Computed values

Calculations on an In atom (with a share of the trapped electrons; neighbours O at 2.14, 2.15, 2.23 and 2.41 Å; nearest metal In at 2.85 Å; 4.0 Å from the defect) at interstitial H (charge -1; as a hydroxyl; nearest metals Zn at 2.3 Å, In at 2.5 Å, Zn at 2.5 Å, In at 2.7 Å and In at 3.0 Å) in In-Ga-Zn oxide (amorphous, 3:1:1 metal atomic ratio) with r2SCAN ΔSCF (remark: not checked against measurements; a learned potential made the glass; metals trap two of the electrons, and in HSE06 such forms are almost never as stable as charge +1; without the cell's charged background, about 0.2 eV higher per unit of positive charge) yield a core-level In 3d binding-energy shift (relative to its element's mean in the defect-free film) of -0.48 eV.